Simulation summary

1. Li3VTe4 (No. 215): PET-OMAD-S+D3(BJ) (machine-learned potential) ΔHf -0.43 eV/atom